* HF on hydroxylated monoclinic HfO2(001) with 7.6 bridging OH per nm², not dissociated, surface concentration 0.95E14 cm-2: r²SCAN+rVV10 (remark: at best metastable, as a reacted form is lower in r2SCAN+rVV10) shortest F_ads–Hf_surf bond distance 2.42 Å, shortest H···O hydrogen-bond distance (adsorbate F-H donor) 1.50 Å, largest Δr(F–H) upon adsorption 0.088 Å